According to PBEsol ΔSCF on HSE06 geometries, a Ga atom (bonded to 1 H at 1.54 Å and 3 N at 1.97 to 2.01 Å; bonded to the added H; 0.7 Å into the GaN from the interface) at an N vacancy with added 2 H (charge 0; spin moment 1 μB; 0.3 Å into the amorphous SiO2 from the interface) in a stack of SiO2 film on the GaN(1-100) substrate (remark: atoms' shifts narrowly missed their lab check; one small model of the interface; atoms move off their sites; a lower structure may be missing) has a contribution of initial-state effects to the gallium 2p XPS shift compared with the same atom without the defect of -0.13 eV and a ΔE_B^final(Ga 2p), screening term only, vs. the same atom without the defect of -0.21 eV.